Computed values

Task: estimate the r²SCAN result for Ti4LaBa3O12 in #194 (remark: the magnetic order is undecided).
Answer: maximum atomic magnetic moment μ_max 0.23 μB, saturation magnetic polarisation Js 0.04 T, unsigned degree of spin polarisation at EF 62 % and energy advantage of parallel spin alignment over the best alternative arrangement 0.0 meV per magnetic atom

Task: estimate the r2SCANh result for Ga2GeS in #122.
Answer: net magnetization 0.00 Bohr magnetons per atom